DFT results

We ran rev-vdW-DF2 on the band of the bend of OH bonded to Si (mixed with the antisymmetric Si-O stretch of OH bonded to Si; the 3rd highest in wavenumber of 3 such; one mode per cell) at the reacting site before the step O-H* + (O)2Hf(C5H5)(NMe2)* → (O)3Hf(C5H5)* + HNMe2 (earlier: HfCp(NMe2)3 binds at O-H and loses NMe2 as HNMe2, then the grafted group loses NMe2 as HNMe2 to another O-H) on amorphous SiO₂ slab bearing 4.1 OH per square nanometer of surface (A_cell = 1.5 nm²) (remark: such values missed their lab check in r2SCAN+rVV10; one small patch, and a learned potential made the glass) and found that its harmonic wavenumber is 869 cm^-1.